1. K2CdSiTe4 in I-42m: EV93 orientationally averaged electronic relative permittivity ε_r,∞ 5.898, direction-averaged n(0) 2.429
2. CdGa2GeN4 in I-42m: GGA-PBEsol (remark: doubtful) orientationally averaged electronic relative permittivity ε_r,∞ 6.610, direction-averaged n(0) 2.571
3. Au3Al3SeS5 in Cm: GGA-PBEsol orientationally averaged electronic relative permittivity ε_r,∞ 8.232, direction-averaged n(0) 2.869
4. ordered MgSe0.5S0.5 in P4/mmm: GGA-PBEsol orientationally averaged electronic relative permittivity ε_r,∞ 6.020, direction-averaged n(0) 2.454, Δn (n_e − n_o) -0.005
5. Cs4BeAsP in R3m: DFT-LDA orientationally averaged electronic relative permittivity ε_r,∞ 5.514, direction-averaged n(0) 2.348
6. Li2TlI2Cl in I-42m: GGA-PBEsol orientationally averaged electronic relative permittivity ε_r,∞ 4.145, direction-averaged n(0) 2.036
7. C16N8H48Br3Cl in P1: HLE16 orientationally averaged electronic relative permittivity ε_r,∞ 2.274, direction-averaged n(0) 1.508
8. B3 aluminum phosphide: PBEsol+D3(BJ) orientationally averaged electronic relative permittivity ε_r,∞ 8.276, direction-averaged n(0) 2.877, Δn (n_e − n_o) 0.000; vs measured: electronic permittivity = 7.54, refractive index = 3 (zincblende, 298 K)
9. Zn6Se5Te in P31m: GGA-PBEsol (remark: doubtful) orientationally averaged electronic relative permittivity ε_r,∞ 7.595, direction-averaged n(0) 2.756
10. ordered Cd0.8Zn0.2S in Imm2: SG4 (remark: doubtful) orientationally averaged electronic relative permittivity ε_r,∞ 6.301, direction-averaged n(0) 2.510
11. ordered Ba0.5Sr0.5SnO2 in Pmm2: GGA-PBEsol (remark: doubtful) orientationally averaged electronic relative permittivity ε_r,∞ 5.336, direction-averaged n(0) 2.310
12. RaAg2SiSe4 in I222: GGA-PBEsol (remark: doubtful) orientationally averaged electronic relative permittivity ε_r,∞ 7.555, direction-averaged n(0) 2.749
13. CaGa2As2O7 in R32: SOGGA11 orientationally averaged electronic relative permittivity ε_r,∞ 3.038, direction-averaged n(0) 1.743
14. TiSnSi2O8 in Pmmm: GGA-PBEsol orientationally averaged electronic relative permittivity ε_r,∞ 4.806, direction-averaged n(0) 2.192
15. ordered Cs1.5K0.5AgSb0.5As0.5 in Pm: GGA-PBEsol (remark: doubtful) orientationally averaged electronic relative permittivity ε_r,∞ 7.225, direction-averaged n(0) 2.688
16. ordered Cs0.5Rb0.5S in Imm2: HLE16 orientationally averaged electronic relative permittivity ε_r,∞ 2.363, direction-averaged n(0) 1.537